Task: estimate the a mean-field microkinetic model on r2SCAN+rVV10//rev-vdW-DF2 (worse than guessing on published processes) result for thermal ALD of Ru on Ru(0001) from [RuCl2(CO)3]2, then CH3OH (doses: 10 Pa for 2 s then 100 Pa for 10 s, with 5 s purges) (remark: this model missed its lab check; the model has no sink for the precursor's carbon, so any that stays limits growth; no growth of Ru; that may be false, as this functional puts deposition too far uphill).
Answer: net GPC (Ru, 100 °C) 0.00 atoms/nm², net GPC (Ru, 200 °C) 0.00 atoms/nm² and net GPC (Ru, 300 °C) 0.026 atoms/nm²

Task: estimate the a mean-field microkinetic model on RPBE//rev-vdW-DF2 (worse than guessing on published processes) result for thermal ALD of RuSi on Ru/Si-terminated CsCl-type RuSi(110) from Ru(tmm)(CO)3, then Si2H6 (doses: 10 Pa for 2 s then 100 Pa for 10 s, with 5 s purges, tmm: trimethylenemethane) (remark: this model missed its lab check; the model has no sink for the precursor's carbon, so any that stays limits growth; no growth of RuSi; that may be false, as this functional puts deposition too far uphill).
Answer: net GPC (Ru, 100 °C) 0.00 atoms/nm², net GPC (Si, 100 °C) 0.00 atoms/nm², net GPC (Ru, 200 °C) 0.00 atoms/nm², net GPC (Si, 200 °C) 0.00 atoms/nm², net GPC (Ru, 300 °C) 0.00 atoms/nm² and net GPC (Si, 300 °C) 0.00 atoms/nm²